With HSE06 hybrid DFT, we obtain for MoV₃Si₂Ge₂ in Pmm2, #25 a volume of 13.8 A^3/atom.